According to r²SCAN, MnAlSi [I4mm, #107] has a formation enthalpy of -0.29 eV/atom.
According to r²SCAN, the (101) surface of Zn(SCN)2 [C2/m] (remark: perhaps lowered by a distortion) has a specific surface energy of 0.18 J/m².
At the r²SCAN level, tetraindium tritelluride [Pnnm, #58] shows a magnetization M of 0.00 μB/atom.
According to PBEsol, with the gap widened to HSE06's, Ag2BeSnS4 [I-4] (carriers: electrons) has an ion-clamped dielectric constant (E_g increased to the HSE06 value) of 6.4 and a static dielectric constant with the band gap corrected to the HSE06 value of 9.5.
At the r²SCAN+rVV10, quasi-harmonic to first order level, Na2PtS2 [Cmc21, #36] shows a r²SCAN orientation-averaged coefficient of linear thermal expansion at room temperature of 20.7 ×10⁻⁶ K⁻¹, an average Grüneisen parameter at room temperature (r2SCAN) of 1.39, an isochoric temperature derivative of pressure at room temperature from r2SCAN of 2.68 MPa/K, an α_a (300 K, r2SCAN) of 5.8 ×10⁻⁶ K⁻¹, a r2SCAN b-axis CTE at room temperature of 29.4 ×10⁻⁶ K⁻¹ and an α_c (300 K, r²SCAN) of 26.9 ×10⁻⁶ K⁻¹.
According to r²SCAN+rVV10, Reuss's bound at 300 K, CuSb [P63/mmc, #194] has a Reuss bulk modulus K_R at room temperature (r2SCAN) of 91.0 GPa.
According to r²SCAN+rVV10, defect chalcopyrite CdGa2Se4 [I-4] has a magnetization M of 0.00 μB/atom.
According to G0W0 with spin-orbit coupling, luzonite Ga3AlAs4 [P-43m] has a computed E_gap of 1.72 eV. When Ga0.75Al0.25As (alloy, F-43m) is measured, the band gap is 1.81 eV (film, 300 K, direct, reflectivity).
According to r²SCAN+U, MgCoZr(PO4)3 [R3c, #161] (remark: without scattering by spins) has a BTE-calculated LTC along the a axis at room temperature using r2SCAN+U of 1.51 W/mK, a κ_lat,b (300 K, BTE, r²SCAN+U) of 1.51 W/mK, a lattice thermal conductivity along the c axis at room temperature (BTE, r2SCAN+U) of 1.27 W/mK, a maximum directional κ_L at room temperature from the r2SCAN+U phonon Boltzmann transport equation of 1.51 W/mK and an orientation-averaged κ_ph at room temperature with all elements monoisotopic (Boltzmann transport, r2SCAN with a Hubbard U correction) of 1.44 W/mK.
According to r²SCAN, NaSr2Au4 [R-3m, #166] has a formation enthalpy of -0.66 eV/atom.
According to r²SCAN+rVV10, SrCdBiH [P4/nmm, #129] (remark: with a line 73% as strong at 771 cm⁻¹) has a frequency of the most intense Raman mode above 50 cm⁻¹ of 98 cm^-1.
At the r²SCAN level, SrTc4As2 [Cmmm] shows a formation enthalpy of -0.50 eV/atom.
At the r²SCAN level, PbPd3O6 [Cmmm, #65] shows a formation enthalpy of -0.68 eV/atom.
According to r²SCAN+D4, BiSc3Te2 [R-3m] has a magnetization M of 0.00 μB/atom.
According to r²SCAN, InTi4S8 [F-43m, #216] has a magnetization M of 0.00 μB/atom.
According to HSE, HfV2O6 [P42/mnm] has a computed E_gap of 2.30 eV.
According to Boltzmann equation in PET-MAD, on a structure that the potential relaxed and DFT didn't, cadmium thiogallate [I-4, #82] (temperature: 300) has a direction-averaged lattice thermal conductivity at room temperature from the phonon BTE with a machine-learning interatomic potential of 7.31 W/mK, a largest principal value of the lattice thermal conductivity tensor at room temperature (machine learning interatomic potential, phonon BTE) of 7.37 W/mK, a MLIP-BTE phonon thermal conductivity at room temperature, minimised over all directions of 7.28 W/mK, a lattice thermal conductivity anisotropy ratio κ_max/κ_min at room temperature (BTE, machine-learned potential) of 1.01, a mean lattice contribution to the thermal conductivity at room temperature with all elements monoisotopic (Boltzmann equation, machine-learnt potential) of 7.52 W/mK and a MLIP-BTE average phonon linewidth normalized by frequency at room temperature of 1.10 %.
According to r²SCAN, Sc3GeS2 [P-3m1] (spin-orbit: if heavy) has an electrical resistivity of a square nanowire 8 nm wide at room temperature (r2SCAN, with any SOC correction) of 57.1 μΩ-cm.
At the r²SCAN level, zincblende GeSi shows a lattice contribution to the thermal conductivity along a at room temperature (Boltzmann transport, r2SCAN functional) of 135.01 W/mK, a phonon thermal conductivity along b at room temperature from r²SCAN Boltzmann transport calculations of 135.01 W/mK, a lattice thermal conductivity κ_L in the c direction at room temperature from the phonon BTE with the r2SCAN functional of 135.01 W/mK, a phonon mean free path at which the normalized cumulative κ_L reaches 0.5 (BTE with r2SCAN, T = 300 K) of 886.7 nm, an isotopically pure average lattice thermal conductivity at room temperature (r2SCAN, BTE) of 204.64 W/mK and a r2SCAN BTE 4ph share of heat-carrying phonon scattering at room temperature of 11.7 %.
According to r²SCAN, NiZr2N2 [I4/mmm] has an intermediate principal plasma energy normalized to the largest of 1, a planar-surface α_s of 51 %, a T_vis (daylight, 200 nm thick film) of 0.00 %, a quasi-static Q_LSPR (−ε_1/ε_2) at 555 nm of 0.00, a power reflection coefficient at 555 nm of 36 % and a reflectance contrast between polarisations at 555 nm of 20 points.
At the r²SCAN level, Ca8Fe3N8 [C2/m, #12] shows a K_0 of 83 GPa.
At the Meep, on r²SCAN with the gap of HSE06 level, MgRuSn2 [P42/mnm, #136] shows a dense-line contrast of the mask of 91.7 % and a mask-induced best-focus difference between two pitches of 12.5 nm.
According to r²SCAN, Heusler AgAuZn2 has a root-mean-square Fermi speed ⟨v_F²⟩^(1/2) of 14.87 10⁵ m/s, a Drude plasma frequency for E ∥ a of 9.28 eV, a b-axis plasma frequency of 9.28 eV and an ω_p (E ∥ c) of 9.28 eV.
According to r²SCAN, WRh5 [Cmcm, #63] has a shear modulus of 129 GPa and a Young modulus of 339 GPa.
At the r²SCAN+U with independent particles and r²SCAN+U's gap level, CuMnVO4 [Cmcm, #63] shows a spread of the absorption onset energy E_onset between polarisations of 0.11 eV, an ion-clamped dielectric constant within the independent-particle approximation (IPA) of 6.16 and an abs. coeff. (589 nm) of 11.68 per μm.
At the Boltzmann equation in the hybrid HSE06 level, AgZn2AlTe4 [I-42m, #121] (temperature: 300) shows an average lattice thermal conductivity at room temperature from the Boltzmann transport equation (HSE06) of 4.85 W/mK, a lowest directional lattice thermal conductivity at room temperature from the Boltzmann transport equation with HSE06 of 4.66 W/mK, a HSE06 Boltzmann-transport lattice thermal conductivity anisotropy (highest/lowest direction) at room temperature of 1.06, a phonon ⟨Γ/ω⟩ at room temperature (HSE06, BTE) of 1.30 % and a HSE06 BTE fraction of phonon thermal conductivity arising from intermode tunneling at room temperature of 2.00 %.
At the r²SCAN, at 300 K with vibrations level, DyIr6B4 [P6/mmm, #191] shows an equilibrium volume at room temperature (r2SCAN + phonons) of 14.13 Å³ per atom.
At the GW (G0W0@r²SCAN) level, InNbO4 [P2/c] (start: r²SCAN) shows a computed E_gap of 5.13 eV.
At the r²SCAN level, La2Mn2Co15 [R-3m, #166] shows a mean atomic volume of 13.4 Å³ per atom.
At the r²SCAN+DMFT at 600 K with a fixed double counting, paramagnetic, with an assumed rate for phonons level, Y2Fe3Al [R-3m, #166] shows a DMFT resistivity at 600 K of 117 μΩ-cm.
According to r²SCAN, La3InTe2 [Immm, #71] has a crystallographic density D_x of 6.24 g/cc, an energy above the convex hull of competing phases of 22 meV/atom, an E_coh of 4.56 eV/atom and a total density of states (TDOS) at E_F of 0.29 per eV per atom.
According to r²SCAN, the (100) face of ZrMnSi2 [Immm, #71] has an E_vac − E_F of 4.10 eV.